DFT results

Q: What does GGA-PBEsol give for Ni$_{2}$PtRu$_{6}$ (P$\bar{3}$m1) (at p = 1.5 GPa)?
A: The average DOS within approximately ±0.2 eV of the Fermi level is 1.258 states/eV per atom.

Task: estimate the GGA-PBEsol result for AlCu$_{3}$Nb (Cmcm) (uniaxial strain ε = -0.75% along [001]).
Answer: mean atomic volume 13.3 Å³ per atom

Task: estimate the PET-OMAD-S (machine-learned potential) result for AuPbZn$_{2}$ (P4/mmm).
Answer: elastic tensor component C$_{44}$ 5.46 GPa, Poisson's ratio ν$_{H}$ in the Hill approximation 0.436, longitudinal wave speed c$_{L}$ in a polycrystal 2.678 km s⁻¹, shear sound speed (polycrystalline) 0.901 km s⁻¹ and Θ$_{D}$ (elastic) 114.1 K

Q: What does MS-B86bl give for rhombohedral FeLaO$_{3}$ (R$\bar{3}$c) (uniaxial strain ε = +2% along [11$\bar{2}$0]) (remark: doubtful: the cells may differ in a second way, such as a distortion that only some of them made, so their differences needn't come from the stated change)?
A: The net magnetization is 0.91 μ_B/atom.
In experiments on unstrained FeLaO3 (orthorhombic perovskite, Pnma), the saturation moment per atom is 0.0088 μB (single crystal, in a saturating field, weak ferromagnetic moment of canted antiferromagnet).